crystal, symmetry, theory, mass density [g/cc], formation energy with respect to competing phases [meV/atom]
LiNiPO4, Cmcm, r²SCAN+U, 3.99, -13